formula & symmetry & functional & formation enthalpy [eV atom⁻¹] \\
\hline
CaLa2Cu6 & P6/mmm & r2SCAN meta-GGA & -0.15 \\
Tl2NiHfO6 & R3 & r²SCAN+U & -1.77 \\
MgCr3(SO4)3(SeO4)3 & P1 & r²SCAN+U & -1.51 \\
K2Ca2Ge2O7 & P-31m & r2SCAN meta-GGA & -2.40 \\
LaTbNBr3 & C2/m & r²SCAN+rVV10 & -2.18 \\
C10H14O3Se & P-1 & r²SCAN+rVV10 & -0.26 \\
Ca2Au2Zn15 & R-3m & r2SCAN meta-GGA & -0.26 \\
AuGaSe2 & I-42m & r²SCAN+rVV10 & -0.37 \\
LaZn2Ge2 & I4/mmm & r2SCAN meta-GGA & -0.52 \\
Zr2S3 & R-3 & r2SCAN meta-GGA & -1.82 \\
CdSb2 & I4122 & r²SCAN+rVV10 & -0.04 \\
HfNiZnAl & F-43m & r2SCAN meta-GGA & -0.43 \\